PBEsol run on orthorhombic FeAs2 (space group Pnnm) finished: wavenumber of the lowest-lying optical phonon at the Brillouin zone centre (negative if imaginary) = 128.5 cm⁻¹, isotropic average of the lattice thermal conductivity tensor at 300 K = 38.03 W/m-K, directionally averaged lattice thermal conductivity at 300 K without isotope scattering = 38.27 W/m-K
PBEsol run on CsCl-type ZrRu, +1.5% equibiaxial strain in (001) finished: theoretical density = 9.281 g/cm^3, avg. NN distance rNN = 2.817 Å, min. Zr–1NN distance = 2.817 Å, longest center-to-vertex distance in the Zr coordination polyhedron = 2.817 Å, out-of-plane strain normal to (001) = -1.064 %
PBEsol run on β-brass (CuZn) (space group Pm-3m), at 4 GPa finished: electron-phonon resistivity at 300 K = 3.9 micro-ohm cm [experiment: CuZn (Pm-3m) at ambient pressure: resistivity = 5 μΩ cm]
GW (G0W0@PBE) run on hexagonal Na3Sb (space group P63/mmc) finished: calculated energy band gap = 1.02 eV [experiment: band gap = 1.1 eV (hexagonal, n-type photocathode)]